First-principles data

* cubic perovskite yttrium monoaluminate [#221], at p = 7.5 GPa: DFT-PBE electron effective mass 0.44 m0
* MnP-type iron(III) phosphide [#62], (010) biaxial strain, ε = -1%: DFT-PBE (remark: doubtful) D(E) averaged from about 0.2 eV below to about 0.2 eV above E$_{F}$ 0.283 states/eV per atom, energy difference ΔE with respect to the unstrained lattice 3.171 meV atom⁻¹
* ordered Ta$_{0.25}$Nb$_{0.75}$N [#166], at p = 1.5 GPa: MACE-MPA-0 (machine-learned potential) V/N 11 A^3/atom
* Pt [Fm-3m]: DFT-PBEsol D(E) averaged from about 0.2 eV below to about 0.2 eV above E$_{F}$ 1.816 states/eV per atom, Fermi-surface average of v$_{F}$ 4.219 10⁵ m/s, G$_{H}$ 69.02 GPa, VRH-averaged elastic modulus E 191.9 GPa, elastic stiffness c11 359.9 GPa, elastic stiffness c12 255.4 GPa [experiment: shear modulus 64 GPa (approximate, depends on sample preparation), Young's modulus 168 GPa (isotropic), C11 346.7 GPa (single crystal, 300 K), C12 251 GPa (cubic, single crystal, 298 K)]